Simulation summary

formula & symmetry & case & method & energy of formation [eV per atom] & experiment \\
\hline
NdReB2 & Pnma & - & DFT (PBE) & -0.33 & - \\
Sr2Pt2In & C2/c & - & r2SCAN meta-GGA & -0.92 & - \\
Hf3Ni2Os3B2 & Pbam & - & r2SCAN meta-GGA & -0.60 & - \\
Y3ScIn4 & Im-3m & - & DFT (PBE) & -0.47 & - \\
HfPdP & Pnma & - & r2SCAN meta-GGA & -1.04 & - \\
ScCoH6 & R-3m & - & DFT (PBEsol) & -0.25 & - \\
ScMnCoRu & F-43m & - & r2SCAN meta-GGA & -0.23 & - \\
Li5Ni2F12 & P1 & - & r2SCAN+U & -2.50 & - \\
LuW4B4 & Immm & - & r2SCAN meta-GGA & -0.43 & - \\
monoclinic Dy2O3 & - & - & r2SCAN meta-GGA & -3.88 & Dy2O3 (α cubic, Ia-3): formation enthalpy -1866 kJ/mol \\
RaBaTe2 & P4/mmm & - & HSEsol & -1.84 & - \\
Li2Cl3 & C2/m & - & r2SCAN meta-GGA & -1.66 & - \\
K2C3O4F6 & C2/m & - & PBE0 & -1.93 & - \\
YAu2Al2 & C2/m & no spin & r2SCAN meta-GGA & -0.64 & - \\
Bi2MgPtO6 & P21/c & - & r2SCAN meta-GGA & -1.44 & - \\
Cs2AuSF & Cmcm & - & HSE06 hybrid DFT & -1.57 & - \\